Calculated properties

tetragonal InPd7Te2 in I4/mmm; DFT (r2SCAN); imaginary part of the dielectric constant due to interband transitions at 0.5 eV: 43; imaginary part of the dielectric constant due to interband transitions at 0.75 eV: 66; imaginary part of the dielectric constant due to interband transitions at 1 eV: 54; imaginary part of the dielectric constant due to interband transitions at 1.25 eV: 38; imaginary part of the dielectric constant due to interband transitions at 1.5 eV: 32; imaginary part of the dielectric constant due to interband transitions at 2 eV: 16
hexagonal Zn3Ag6La2 in P-62m; DFT (r2SCAN); enthalpy of formation: -0.20 eV per atom